DFT results

We ran PBEsol ΔSCF on r²SCAN+rVV10 geometries on a surface Co atom (bonded to 7 Si, and to Hf of the adsorbate; 0.6 Å below the adsorbate-free surface's top heavy atom; one of 3 alike) beside reacted HfI4 (split into HfI3 (on Co and Si) and I (on Co and Si)) on clean CoSi<sub>2</sub>(111) surface with Si–Co–Si trilayer termination (coverage 0.91 × 10¹⁴ cm⁻²) (remark: its lab check passed, but had no case like this; its calibration, in a metal, may not carry over; other products may be lower) and found that its Co 2p3/2 binding energy (referenced to the Fermi level, calibrated to one measured line) is 778.49 eV.